Simulation summary

Pca2_1 HfO2 (100) slab in vacuum (6 cation layers), polar axis c, with 2 HF taken up on each face per 25 Å² cell by HSE06 on r²SCAN+rVV10 geometries (remark: this method missed its lab check; sensitive to the arrangement of H; the k-mesh can miss a band edge) -> ionization energy from the bulk VBM averaged over both surfaces 8.40 eV
t-Hf0.5Zr0.5O2 (100) slab in vacuum (P42/nmc, 8 cation layers), indexed on a 3.6 × 3.6 × 5.2 Å cell, Hf and Zr in alternate planes, with 2 × (O replaced by 2 F) on each face per 37 Å² cell by r²SCAN+rVV10 (remark: the same calculation in HSE06 missed its lab check; it may have no barrier to the lower form; only metastable; the k-mesh can miss a band edge) -> ionization energy from the bulk VBM averaged over both surfaces 9.91 eV